Compound & Symmetry & System & Method & Result \\
\hline
trigonal Pt2Ni3Si4 & P3m1, trigonal & - & r2SCAN+rVV10 & density of states within about 0.2 eV of the Fermi level 0.446 states/eV per atom \\
L12 Pt3Sn & Pm-3m & -1% uniaxial strain along [111] & r2SCAN-L & density of states within about 0.2 eV of the Fermi level 0.302 states/eV per atom; mean Fermi velocity 2.930 10⁵ m/s; energy relative to the unstrained cell 0.985 meV/atom; uniaxial stress, positive in tension -1.850 GPa \\